We ran DFT-LDA on AgBiCa (space group P63mc, No. 186) (P = 4 GPa) and found that its volume is 23.4 Å3/atom.
When CoCuNi8Sn2 (space group P3m1, No. 156) is calculated with AM05 (remark: doubtful: it includes the strain energy of another functional's geometry), the E_form is -0.03 eV per atom.
When Sb6SeTe8 (space group P3m1, No. 156) is calculated with HSE06 hybrid DFT, the calculated Eg is 0.36 eV.
When AsIn5Sb4 (space group R3m, No. 160) is calculated with r2SCAN+rVV10, the electronic DOS in a window of about ±0.2 eV centered on the Fermi energy is 0.036 states/eV per atom.
When Tl2TeS4 (space group C2/m) is calculated with PBEsol+D3(BJ), the harmonic average of the effective mass of holes over crystal directions is 0.484 m0.
When CoNi7Pd3Pt (space group Pmm2, No. 25) (cell parameters taken from Fe3CoPtNi7) is calculated with r2SCAN meta-GGA, the net magnetization is 0.71 μB/atom.
When CdZr3O (space group Cmcm) (on the lattice of MgZr3O) is calculated with HSE06 hybrid DFT, the electronic DOS in a window of about ±0.2 eV centered on the Fermi energy is 0.444 states/eV per atom.
When ZnSiO3 (space group Ibam) (+2% uniaxial strain along [001]) is calculated with AM05, the calculated Eg (direct) is 3.713 eV.
We ran HSE06 hybrid DFT on Ag2FeCuP2O8 (space group P-4) (+1.5% uniaxial strain along [001]) (remark: doubtful: it relaxed to a cell whose proportions differ from the given one's by over 8%) and found that its volume is 14.2 Å3/atom.
When FeNbF6 (space group Fm-3m) (at 4.5 GPa) is calculated with DFT (PBEsol), the net magnetization is 0.38 μB/atom.
We ran DFT (PBEsol) on GeSi2O6 (space group C222) and found that its CBM effective mass is 0.54 m0.
We ran r2SCAN meta-GGA on CuNOTh (space group P4/nmm, No. 129) and found that its strong-absorption edge at α = 10 × 10⁴ cm⁻¹ is 2.701 eV, its reflectance (589 nm) is 27.64 %, its n(589 nm) is 3.197, its 589 nm extinction coefficient is 0.239, its n(193 nm) is 2.188 and its 193 nm extinction coefficient is 1.982.